DFT results

Fr2LiBr3 in Cmcm / DFT-HSE06 / computed Eg: 5.2 eV
Np2CsF8 in C2/m, #12 / DFT-HSE06 / computed Eg: 0.1 eV
ordered LiMg0.5Hg0.5I3 in R3, #146 / DFT-HSE06 / computed Eg: 2.7 eV
CsGaSe2O8 in C2/m, #12 / DFT-HSE06 / computed Eg: 5.1 eV
Cs3Pr2NdSe6 in C2/m / DFT-HSE06 (remark: 4f levels left out) / computed Eg: 2.6 eV
VCaK2F6 in Fm-3m, #225 / r2SCAN+U / computed Eg: 2.2 eV
Al2Cs2O3F2 in C2/m, #12 / DFT-HSE06 / computed Eg: 6.0 eV
PaCeN2 in R-3m, #166 / DFT-HSE06 / computed Eg: 0.0 eV
LaMg5 in P6/mmm / DFT-r2SCAN / computed Eg: 0.0 eV
ScPdRbCl6 in P312, #149 / DFT-HSE06 / computed Eg: 2.6 eV
TiNbMnRu in P4mm / DFT-r2SCAN / computed Eg: 0.0 eV
EuCrO5H in P21/c, #14 / DFT-HSE06 / computed Eg: 3.2 eV
SnInBa2O6 in Fm-3m, #225 / DFT-HSE06 / computed Eg: 0.0 eV
LaTcO4Cl in C2/m / DFT-r2SCAN / computed Eg: 0.5 eV
V2Zr2C3 in C2/m, #12 / DFT-r2SCAN / computed Eg: 0.0 eV
CoTaHf in Fmmm, #69 / DFT-r2SCAN / computed Eg: 0.0 eV